La4Rh4InGa intermetallic (space group C2/m); PBEsol; computed VBM–CBM gap 0.00 eV
Mg3SSe3Sn (space group Cm); PBEsol; strong-absorption onset (α = 10 μm⁻¹) 2.042 eV; reflectivity at 589 nm 40.66 %; real part of the complex refractive index at 589 nm 4.410; extinction coefficient κ (λ = 589 nm) 0.677; real part of the complex refractive index at 193 nm 1.988; extinction coefficient κ (λ = 193 nm) 2.143
BTeZr2 (space group P63/mmc); LDA; D(E) averaged from about 0.2 eV below to about 0.2 eV above EF 0.529 states/eV per atom
F6GeHg (space group R-3), neutral F vacancy, 32-atom supercell, elemental reference states; PET-MAD-S 1.6 (machine-learned potential); defect formation enthalpy ΔHf 3.44 eV
Sc2InGaO6 (space group R-3); AM05; E_form -2.55 eV atom⁻¹
Zr5In intermetallic (space group P-62m); r²SCAN; a-axis lattice constant 5.547 Å; cell length c 5.183 Å
Sc4RhNi2Zn intermetallic (space group R-3m), Ga replacing Zn, on 1 of 4 sublattice sites; r²SCAN; a-axis lattice constant 4.539 Å; cell length c 22.33 Å; average distance from the impurity site to the 8 nearest atoms 2.821 Å; relative change in volume per atom 0.196 %
Sc3Ru2Ir intermetallic (space group P-3m1), (10-10)-oriented surface, 7.8-Å-thick slab; r²SCAN; E_surf 2.30 J/m²
zirconium titanium niobium nitride Zr2TiNbN4 (space group P4mm); PBEsol; volume per atom 10.9 Å³ per atom
manganese cobalt silicide Mn3Co8Si5 (space group Pm-3m); r²SCAN; D(E) averaged from about 0.4 eV below to about 0.4 eV above EF 0.228 states/eV per atom; spin polarisation of the electronic states near the Fermi level 88.26 %; largest atomic spin magnetic moment 3.272 μ_B
yttrium scandium nitride YSc2N3 (space group Cmcm); RS-DDH; computed widest DOS gap near the Fermi level EF 1.583 eV; computed HOMO-LUMO gap 1.583 eV
As5In6N (space group Cm), neutral As vacancy (site 2 of 3), 36-site supercell; PBEsol; computed HOMO-LUMO gap 0.000 eV
C2N2NbTi3 (space group R3m), Si replacing C (next to 6 Ti), on 1 of 8 sublattice sites; BEEF-vdW; D(E) averaged from about 0.4 eV below to about 0.4 eV above EF 0.394 states/eV per atom
Mg2Fe3P (space group R-3m), neutral P vacancy, 24-atom cell; HSE06 (remark: not the ground state); net μ_spin per cell 31.65 μ_B; largest atomic spin magnetic moment 3.089 μ_B
Ir3Cu4Al3 intermetallic (space group P2/m), (100)-oriented surface, 22.5-Å-thick slab; vdW-DF-C09 (remark: doubtful: the cells may differ in a second way, such as a distortion that only some of them made, so their differences needn't come from the stated change); work function 4.49 eV
Bi4GeTe7 (space group P-3m1), Mo replacing Ge, on 1 of 4 sublattice sites; r2SCAN+rVV10 (remark: doubtful: the moment doesn't fit the electron count, so bands are partly filled on this k-mesh); net μ_spin per cell 3.781 μ_B; largest atomic spin magnetic moment 2.676 μ_B
Zr2N (space group I41/amd), O substituting for N, 1 in 10; r²SCAN; ΔE_sub -1.61 eV
Pb3S4SeSn2 (space group I4mm), (100)-oriented surface, 4.2-Å-thick slab; optB88-vdW (remark: doubtful: it includes the strain energy of another functional's geometry); E_surf 0.31 J/m²
ScCu5 intermetallic (space group P6/mmm), Zn replacing Cu (6-fold site), on 1 of 30 sublattice sites; LDA (remark: doubtful: it includes the strain energy of another functional's geometry); ΔE_sub -0.23 eV
skutterudite Ru4Sb12Sr, Ge replacing Sb, on 1 of 24 sublattice sites; HSE06; ΔE_sub 0.73 eV
LuZnSn2 intermetallic, (100)-oriented slab, ~8 Å thick, outermost Lu replaced by Sc; SG4; D(E) averaged from about 0.2 eV below to about 0.2 eV above EF 0.658 states/eV per atom
hafnium tantalum nitride Hf4TaN4 (space group I4/m), (101)-oriented surface, 11.4-Å-thick slab; r2SCAN+SOC; work function 3.42 eV
titanium vanadium gallium sulfide Ti2V2GaS8 (space group Imm2); r²SCAN; net magnetization 0.38 Bohr magnetons per atom
Ir2Pt intermetallic (space group Cmcm), Zn replacing Pt, on 1 of 12 sublattice sites; MS1; D(E) averaged from about 0.4 eV below to about 0.4 eV above EF 1.083 states/eV per atom